Calculated properties

We ran r²SCAN on monoclinic Cu₄KNb₂S₈Tl (Pm, no. 6) and found that its enthalpy of formation is -0.9 eV per atom. When monoclinic CdHg₅Se₂Te₄ (Cm, no. 8) (at 2 GPa) is calculated with Stillinger-Weber (force field), the average volume per atom is 30 Å³/atom. We ran M06-HF on tetragonal AgAlS₄Si (I-4, no. 82) (-0.5% biaxial strain in the (001) plane) and found that its calculated band gap is 9.0 eV. We ran r²SCAN on tetragonal AgZn₅ (P4/mmm, no. 123) and found that its density of electronic states g(E) within roughly 0.2 eV on either side of the Fermi level is 0.291 states/eV per atom. When tetragonal Mo₄Nb₃V (P4/mmm, no. 123) is calculated with HSE, the lowest zone-center optical phonon frequency (negative if imaginary) is 49.00 1/cm. We ran Stillinger-Weber (force field) on CdHgZnTe3 (Pmm2) and found that its lowest zone-center optical phonon frequency (negative if imaginary) is 31.72 1/cm. We ran r²SCAN on trigonal As₂Os₃ (P-3m1, no. 164) (+4.5% shear strain between [0001] and [11-20]) and found that its density of electronic states g(E) within roughly 0.2 eV on either side of the Fermi level is 0.646 states/eV per atom, its strain energy is 9.494 meV per atom and its shearing stress is 4.307 GPa. We ran HSE on ScCoAgZn (Imm2) and found that its net spin moment is 0.3 μB per atom.